[PBEsol+U] CaYIr2Al [C2]: density of states within about 0.4 eV of the Fermi energy = 0.490 states/eV per atom
[DFT-r2SCAN] ZnSnF6 [R-3], +3% biaxial (0001) strain at constant perpendicular cell length: calculated lowest direct bandgap = 4.604 eV
[TM] K2ZrRuO6 [Fm-3m] (remark: doubtful: a missing or small moment may come from starting with too little spin, or none): formation energy from the elements = -2.01 eV atom⁻¹
[DFT-PBEsol] YNi4Sn [Cmmm]: mean atomic volume = 14.8 Å^3/atom
[PET-OMAD-S (machine-learned potential)] Mg2Pd3Sn [P-3m1]: formation energy from the elements = -0.71 eV atom⁻¹
[DFT-PBEsol] SnSi3 [P-4m2] (remark: without LO-TO splitting): ω_max(Γ) = 454 cm-1
[DFT (LDA)] SbTe2 [C2/m], on the lattice of AsTe2 (remark: without LO-TO splitting): ω_max(Γ) = 165 cm-1
[DFT-r2SCAN] LiAgZnSiSe3Te [P1] (remark: doubtful): harmonic mean of the directional hole effective masses = 0.699 m_e
[DFT-HSE06] Ni2CuMg3 [P-3m1]: wavenumber of the lowest-lying optical phonon at the Brillouin zone centre (negative if imaginary) = 104.6 cm-1
[DFT (LDA)] VCrSe2 [P-4m2] (remark: doubtful: it includes the strain energy of another functional's geometry): formation energy from the elements = -0.46 eV atom⁻¹
[SevenNet-l3i5 (machine-learned potential)] La6GaFeO2 [Fm-3m] (remark: not the ground state): mean atomic volume = 25.8 Å^3/atom
[DFT-r2SCAN] In2SiO5 [Cmcm]: effective mass of electrons = 0.29 m_e
[DFT-r2SCAN] Sc2SSe2 [Immm], at 2 GPa: calculated band gap = 0.65 eV
[PET-OMat-S (machine-learned potential)] SrNi2Sb2 [P-3m1]: polycrystalline shear modulus in the Voigt-Reuss-Hill approximation = 18.08 GPa, Young's modulus (Voigt–Reuss–Hill average) = 49.46 GPa, C11 = 113.7 GPa, C12 = 64.28 GPa, C13 = 31.35 GPa, C33 = 91.34 GPa
[DFT (LDA)] BaCuAs2 [Cmcm] (remark: doubtful: it includes the strain energy of another functional's geometry): formation energy from the elements = -0.68 eV atom⁻¹
[PET-MAD-S 1.6 (machine-learned potential)] Pb2SnSSe2 [P-3m1], (10-10) plane strained biaxially by -2%: wavenumber of the lowest-lying optical phonon at the Brillouin zone centre (negative if imaginary) = 28.89 cm-1